First-principles data

Crystal; Symmetry; System; Theory; Result
Ga5Al3P8; R3m; -; PET-OMAD-S (machine-learned potential); E_form -0.5 eV atom⁻¹
Ga2InPAs2; P3m1; -; r2SCAN; calculated bandgap energy 0.6 eV
Ir7Zn; Fm-3m; -; SevenNet-0 (machine-learned potential); "longitudinal sound speed in the polycrystalline material 4.318 km s⁻¹; aggregate shear-wave velocity VS 1.758 km s⁻¹; Debye temperature (elastic) 242.9 K"
RbBi2NbSe6; C2/m, no. 12; -; SevenNet-l3i5 (machine-learned potential); cell volume per atom 32 A^3/atom
Ga2Al3B3P8; P-6m2, no. 187; -; r2SCAN+D3(BJ); calculated bandgap energy 0.0 eV
La6SiPb2; Amm2, no. 38; -; r2SCAN; mean density of states in a window of roughly ±0.2 eV centred on EF 0.809 states/eV per atom
BaAg2GeS3Se; P21; -3% biaxial strain in the (100) plane; r2SCAN; calculated direct gap Eg,dir 0.969 eV
LaAuGa6; P4/mmm, no. 123; -; PET-OMAD-S (machine-learned potential); E_form -0.4 eV atom⁻¹